Calculated properties

compound & symmetry & method & remark & formation enthalpy [eV atom⁻¹] & expt. \\
\hline
Al2 Ba1 O6 Ti1 & P4/mmm & SCAN & doubtful: it includes the strain energy of another functional's geometry & -2.88 & - \\
cubic CaTiO3 & - & SevenNet-l3i5 (machine-learned potential) & - & -3.08 & CaTiO3 (monoclinic): formation enthalpy -1662 kJ/mol, or -3.445 eV/atom \\